DFT results

Compound, Symmetry, Case, Theory, Remark, Energy of defect formation with the Fermi level at the gap centre [eV]
BeGe₂N₄Zn, "I4̄, no. 82", "Li_{Zn} center, in equilibrium with the phases into which the crystal would decompose", r2SCAN with HSE06 band edges, further charges may be stable, 0.87
GeOSr₃, "Pnma, no. 62", "La_{Sr} center, site 4c at 0.01 0.25 0.06, in the growth that favours it most", r2SCAN+rVV10 with HSE06 band edges, -, 0.08
AsIn₃Se₆, "P1̄, no. 2", "F_{Se} center, site 2i at 0.26 0.95 0.09, in the growth that favours it most", r2SCAN+rVV10 with HSE06 band edges, -, 0.69
PbSnTe₂ (lead tin telluride), "P4/mmm, no. 123", "V_{Pb} center, in the growth that favours it most", r2SCAN+rVV10 with HSE06 band edges, "Its formation energy is below zero at every Fermi level, so either the crystal takes up this defect in bulk, or a competing phase that would limit it isn't listed", -0.80
SrYF₅ (strontium yttrium fluoride), "C2/c, no. 15", "Li_{Sr} center, in the growth that favours it most", r2SCAN with HSE06 band edges, further charges may be stable, -1.01
ordered Hf₀.₅Ti₀.₅O₂, "I4₁/a, no. 88", "Hᵢ center, in the growth that favours it most", r2SCAN with HSE06 band edges, -, 0.57
Ca4Bi2O, I4/mmm, "Bi vacancy, in the growth that favours it most", r2SCAN+rVV10 with HSE06 band edges, -, 0.64
In2GeSe, I-42d, "Tb on In's site, in the growth that favours it most", r2SCAN+rVV10 with HSE06 band edges, further charges may be stable, 2.26